compound	system	method	remark	average distance from Ge to its nearest neighbors [angstrom]	shortest Ge nearest-neighbor distance [angstrom]	longest bond distance from Ge to its first coordination shell [angstrom]	displacement of the Ge atom from its ideal lattice site [angstrom]	total magnetic moment per dopant [μB]	mean bond distance between the atom to be replaced and its first neighbours in the perfect host crystal [angstrom]
substitutionally Ge-doped InAlP$_2$ (P-4m2, 1.56% of P sites, 3.4×10²⁰ cm⁻³)	ordered alloy, periodic array of neutral dopants, at the undoped r2SCAN lattice, site symmetry mm2	r2SCAN	not checked against measurements	2.536	2.437	2.635	0.13	0.99	2.463